{"formula": "one As atom filling a single Ti vacancy 3.8 Å beneath the Si/Ti-terminated (0001) facet of Ti₅Si₃", "xc": "RPBE on rescaled rev-vdW-DF2 geometries", "remark": "the same calculation in rev-vdW-DF2 missed its lab check on pure metals", "substitution energy of As for Ti (As referenced to gas-phase AsH₃ minus 3/2 H₂, Ti to solid Ti) [eV]": 1.97}
{"formula": "Pt in place of one Si atom 0.3 Å below the Si-terminated C49-TiSi2(021) surface", "case": "axes a < c < b", "xc": "rev-vdW-DF2", "remark": "this method missed its lab check on pure metals; the real surface would probably be partly covered by its own adatoms", "formation energy of substitutional Pt on the Si site (referenced to the elemental solids) [eV]": -0.39, "segregation energy relative to the equivalent site 5.1 Å below the surface (negative if this site is favored) [eV]": -0.15}